DFT results

compound & space group & functional & remark & result \\
\hline
face-centered cubic Al(100)/pyrochlore La2Sn2O7(100) junction & - & r2SCAN+rVV10 & - & shortest distance across 1.77 Å \\
cubic RuAl(110)/inverse perovskite Ti3AlN(110) junction, fit 3 & - & r2SCAN+rVV10 & - & work of separation 4.90 J/m²; shortest distance across 2.45 Å; contact potential 1.38 eV \\
monolayer MoSSe stacked on monolayer In2Se3-tet & - & r2SCAN+rVV10 with HSE06 band edges & this method failed a lab check: barrier for holes & hole barrier from the lower sheet into the upper 0.0918 eV \\
orthorhombic ZrGe2(001)/monoclinic B4C(010) junction, fit 2 & - & r2SCAN+rVV10 & this method failed a lab check: work of separation & work of separation 2.84 J/m² \\
AsTeSe2 & C2/c & r2SCAN+D4 & - & volume 32 Å³/atom \\
InSe(0001) (P-6m2) on a rhombohedral Ba3Nb2O8(0001) substrate & - & r2SCAN+rVV10 with HSE06 band edges & - & valence offset (film less substrate) 0.282 eV; conduction offset (film less substrate) -4.81 eV \\
PdGe/Si(110) interface & - & r2SCAN with HSE06 band edges & - & electron barrier 0.554 eV; hole barrier 0.565 eV \\
ZnSe0.25Te0.75/MgS0.1875Se0.8125 on ZnSe0.25Te0.75(001) & - & HSE06 + SOC & - & electron barrier from the first layer into the second 0.0118 eV; hole barrier from the first layer into the second 1.65 eV; calculated first layer's gap 1.87 eV; calculated second layer's gap 3.52 eV \\